At the GGA-PBEsol level, AgMn2GaSe4 in I-42m, tetragonal (remark: not the ground state) shows a largest spin moment on one atom of 4.244 μB.

According to r²SCAN, Cu2HgPbS3Se in Cc, monoclinic has an energy of formation of -0.3 eV per atom.

At the GGA-PBEsol level, Ba2Pd3Bi3 in Immm, orthorhombic shows a calculated band gap of 0.0 eV.

According to r²SCAN, NaHgN3O6 in R3, rhombohedral (remark: doubtful) has a hole mass (harmonic mean over directions) of 2.205 m_e.